First-principles data

At the optB86b-vdW level, a TiO2(001) slab (space group Pnma) (film thickness 18.0 Å) shows an electron affinity of 4.18 eV. Experiment gives TiO2 (phase not stated) an electron affinity of 3.9 eV. At the DFT (PBE) level, neutral antisite phosphorus on the titanium sublattice in TiAgZn3P4 (space group P-43m) (cell size N_atoms = 36) (remark: doubtful) shows a density of states within about 0.4 eV of the Fermi level of 0.311 states/eV per atom.